Calculated properties

[HSE06] monoclinic HfO2 in P21/c, Mg on Hf's site next to Ta on Hf's site: metastable transition level above valence band (0/-1) = 0.83 eV, metastable transition level below conduction band (0/-1) = 4.86 eV